First-principles data

- indium(I) sulfide (In$_2$S) (space group P6$_3$/mmc, no. 194): r²SCAN (remark: doubtful) electronic density of states near the Fermi level (within about 0.2 eV) 0.340 states/eV per atom
- Sr2V2O7 (space group Cmcm): MACE-MPA-0+D3(BJ) (machine-learned potential) lowest optical-branch frequency at the BZ center (negative for an imaginary mode) -262.2 cm⁻¹